DFT results

Compound  Space group  System  Method  Remark  Result
α-quartz SiO2  P3221  C on Si's site next to S on O's site, charge 0, C1 symmetry, local vibrational mode: the highest of 3, in a phonon gap  HSE06 at r2SCAN's lattice  its lab check passed, but had no case like this  ν_harm 1046 1/cm
gaseous BCl2I⁺  -  doublet, cation of: dichloroiodoborane  ωB97X-D3(BJ)  -  harmonic wavenumber of normal mode 1 of 6 in order of increasing frequency 76 1/cm; harmonic wavenumber of normal mode 2 of 6 in order of increasing frequency 176 1/cm; harmonic wavenumber of normal mode 3 of 6 in order of increasing frequency 364 1/cm; harmonic wavenumber of normal mode 4 of 6 in order of increasing frequency 383 1/cm; harmonic wavenumber of normal mode 5 of 6 in order of increasing frequency 755 1/cm; harmonic wavenumber of normal mode 6 of 6 in order of increasing frequency 1119 1/cm
clean Si(001)-2×1  -  band of the rock of SiH3 bonded to Ge (2 modes per cell) at the reacting site after the step SiH4(g) → SiH3* + H* (at neighbouring atoms of two dimers in one row (bare Ge and bare Ge)), 2.4 nm² cell  r2SCAN+rVV10  the product may have lower forms  harmonic vibrational frequency (intensity-weighted average) 511 1/cm; harmonic frequency ω of the deuterated analog (D for H) 381 1/cm
o-hafnia  Pca2₁, no. 29  Si-for-Hf substitution complexed with a Si-for-Hf substitution, charge 0, C1 symmetry, local vibrational mode: the 2nd highest of 2 found about its light atoms, mostly of atoms other than the defect's Si and Si  r²SCAN  its lab check passed, but had no case like this; less sure, as it changed much in a smaller cell; may lie within the host's longitudinal optical band  ν_harm 798 1/cm; harmonic vibrational wavenumber with ³⁰Si substituted for ²⁸Si at both Si atoms of the defect 798 1/cm
hydroxylated α-Al₂O₃(0001) with a bridging OH density of 15.3 nm⁻²  -  gain peak (mostly the bend of OH bonded to two Al and Hf) in the infrared difference spectrum (after less before, reacting groups only, field normal to the surface, 20 cm-1 line width) of the step O-H* + Hf(MeCp)2Me(OMe) → O-Hf(MeCp)2(OMe)* + CH4, lateral cell size 1.4 nm²  r2SCAN+rVV10  such values missed their lab check in r2SCAN+rVV10; the product may have lower forms  ν̃_harm 1085 1/cm
NH₂/NH-terminated β-Si₃N₄(0001) (6.0 NH₂ nm⁻², 6.0 NH nm⁻²)  -  band of the C-H stretch of CH bonded to two C and Hf (5 modes per cell) at the reacting site after the step N-H* + HfCp(NMe2)3 → N-Hf(C5H5)(NMe2)2* + HNMe2, lateral cell size 1.5 nm²  rev-vdW-DF2  such values missed their lab check in r2SCAN+rVV10; the product may have lower forms  harmonic vibrational frequency (intensity-weighted average) 3148 1/cm
gaseous NbO2F  -  name: fluorodioxoniobium  ωB97X-D3(BJ)  -  harmonic wavenumber of normal mode 1 of 6 in order of increasing frequency 162 1/cm; harmonic wavenumber of normal mode 2 of 6 in order of increasing frequency 218 1/cm; harmonic wavenumber of normal mode 3 of 6 in order of increasing frequency 342 1/cm; harmonic wavenumber of normal mode 4 of 6 in order of increasing frequency 662 1/cm; harmonic wavenumber of normal mode 5 of 6 in order of increasing frequency 1007 1/cm; harmonic wavenumber of normal mode 6 of 6 in order of increasing frequency 1058 1/cm
4H-silicon carbide  -  O at an interstitial site complexed with a Be-for-Si substitution, 4H polytype, charge -2, Cs symmetry, local vibrational mode: the 2nd highest of 5, mostly of atoms other than the defect's O and Be  RPBE at r2SCAN's lattice  -  ν_harm 999 1/cm